Calculated properties

According to DFT (r2SCAN), Hf5Ga3 (space group P63/mcm) (-1.2% equibiaxial strain in (0001)) has a strain normal to the (0001) plane of 0.727 %.